1. Cd5ZnSe2S2Te2 (Cm): WC (remark: doubtful: it includes the strain energy of another functional's geometry) excess enthalpy over a mechanical mixture of Cm Cd5ZnSe4Te2 and Cm Cd5ZnS4Te2 -0.285 meV per atom